1. B-phase VO₂, (010) surface plane: DFT (r2SCAN) work function φ 4.97 eV; vs expt.: VO2 (P21/c): work function 4.81 eV